* InAs (111)B (clean, 2x2 reconstruction), reaction As2(g) → As2* (adsorption of a growth species), 1.92 nm² cell: RPBE//r2SCAN+rVV10 (remark: not checked against measurements; a bond of the slab itself opens) ΔE_ads (negative when energetically favorable) -0.06 eV